compound & symmetry & system & method & remark & E$_{surf}$ [J m⁻²] \\
\hline
BaGeTeO6 & P-6c2 & (0001) surface & r2SCAN & - & 0.9 \\
PdIn3 & Cmcm & (130) surface & r2SCAN & - & 0.6 \\
YScAl & Cmcm & (021)-oriented surface & r2SCAN & - & 1.4 \\
InF & Pbcm & (101)-oriented surface & r2SCAN+rVV10 & - & 0.3 \\
Sc$_{5}$O$_{7}$ & C2/m & (10$\bar{1}$)-oriented surface & r2SCAN & - & 1.0 \\
Pd$_{5}$GaAl$_{2}$ & I4/mmm & (101)-oriented surface & r2SCAN & - & 1.5 \\
Ba$_{3}$NiTa$_{2}$O$_{9}$ & P$\bar{3}$m1 & (01$\bar{1}$2)-oriented surface & r2SCAN & may be polar & 1.5 \\
LuBiTe$_{3}$ & R3m & (01$\bar{1}$8)-oriented surface & r2SCAN+rVV10 & - & 0.5 \\
LaPd$_{2}$Al$_{2}$ & P4/nmm & (110)-oriented surface & r2SCAN & - & 1.4 \\
Ca$_{15}$PbGe$_{16}$O$_{48}$ & Cm & (22$\bar{1}$)-oriented surface & r2SCAN & - & 1.3 \\
Y3IrO & Cmcm & (001) surface & r2SCAN+rVV10 & - & 1.2 \\
Ag$_{2}$BeSiS$_{4}$ & Pc & (110)-oriented surface & r2SCAN & - & 0.3 \\
Rh$_{2}$Zn$_{2}$B & Cmcm & (021)-oriented surface & r2SCAN & - & 1.5 \\
Rh$_{3}$Te$_{8}$ & R$\bar{3}$ & (21$\bar{3}$1)-oriented surface & r2SCAN+rVV10 & - & 0.8 \\
cubic Laves phase YIr$_{2}$ & - & (111)-oriented surface & r2SCAN & - & 2.2 \\
orthorhombic Ni$_{3}$(AsO$_{4}$)$_{2}$ & - & (110)-oriented surface & r2SCAN+U & - & 1.2 \\